First-principles data

Compound; Space group; System; experiment; Functional; Result
MgMnSiO4; Pnma; -; -; PBE+U; "lattice constant a 10.67 angstrom; cell length b 6.195 angstrom; unit cell dimension c 4.836 angstrom"
Al; -; -; a = 4.05 Å (99.5% purity), density = 2.7 g/cm³ (cubic, 293 K); DFT-r2SCAN; "lattice constant a 3.989 angstrom; density 2.824 g/cm³; nearest-neighbor distance averaged over all atoms 2.820 angstrom; shortest interatomic distance involving Al 2.820 angstrom"
TaTiSi4; F222; under an applied pressure of 2.5 GPa; -; DFT-PBE; "lattice constant a 4.794 angstrom; cell length b 8.286 angstrom; unit cell dimension c 8.581 angstrom; density 6.648 g/cm³; nearest-neighbor distance averaged over all atoms 2.536 angstrom; ⟨dNN⟩ (Ta site, 10-fold coordination) 2.691 angstrom"
Fe6SnAs; P-6m2; biaxial ε∥ = -2%, (0001) plane; -; DFT-PBE; "lattice constant a 5.239 angstrom; unit cell dimension c 4.354 angstrom; density 8.481 g/cm³; nearest-neighbor distance averaged over all atoms 2.515 angstrom; shortest bond length from Fe to its first coordination sphere 2.440 angstrom; d_max from Fe to its first coordination shell 2.800 angstrom"